Simulation summary

[DFT-PBE] CdBeSeTe (space group P3m1) (remark: without LO-TO splitting): highest zone-center phonon = 451 cm⁻¹
[PET-OMat-S (machine-learned potential)] BTaC2 (space group P63mc) (remark: without LO-TO splitting): highest zone-center phonon = 837 cm⁻¹